compound	symmetry	system	method	remark	result
IrCd$_2$	Fm$\bar{3}$m	-	PET-OMAD-S (machine-learned potential)	-	longitudinal acoustic velocity (polycrystalline average) 3.500 km/s; v$_t$ (polycrystal) 1.264 km/s; Debye characteristic temperature from elastic data 155.8 K
cooperite (PtS)	-	-0.8% (110) biaxial strain	PBEsol	-	minimum optical phonon frequency ω$_{min}$ at the Γ point (imaginary modes negative) 105.5 cm-1
CoPtF6	R-3	-	HSE06	-	minimum optical phonon frequency ω$_{min}$ at the Γ point (imaginary modes negative) 126.2 cm-1
MgGaAl	I4mm	-	MS-B86bl	-	calculated band-gap energy 0.0 eV
In$_8$NP$_7$	P$\bar{4}$m2	-	HSE12	-	calculated band-gap energy 1.0 eV
NaCa$_4$B$_3$N$_6$	Im$\bar{3}$m	-	PBEsol	-	hole effective mass (harmonic mean over directions) 0.765 m_e; G$_{VRH}$ 49.29 GPa; E$_{VRH}$ 124.9 GPa; elastic tensor component C$_{11}$ 204.4 GPa; elastic tensor component C$_{12}$ 31.74 GPa
Pb$_2$Mg$_2$S$_3$Se	Pmm2	-	PET-MAD-S 1.6 (machine-learned potential)	without LO-TO splitting	maximum zone-center phonon frequency (no LO-TO splitting) 356 cm-1
LaAlTa$_2$O$_8$	P2/m	-	PBEsol	-	heat of formation -3.0 eV per atom